Simulation summary

zircon-type ZrSiO₄, C substitutional on Si (CSi)
functional: r2SCAN meta-GGA
remark: this charge state isn't settled
distance from the C atom to its nearest neighbour, O (charge -2): 1.39 Å
displacement of the C atom from the lattice site (charge -2): 1.24 Å